monoclinic tin(II) bromide (SnBr2) in C2/m by rVV10 => V/N 32.1 A^3/atom
trigonal ordered In0.5Ga0.25Al0.25N in P3m1, in the unit cell of Sc2GaAlN4 by HSE12s => calculated VBM–CBM gap 1.92 eV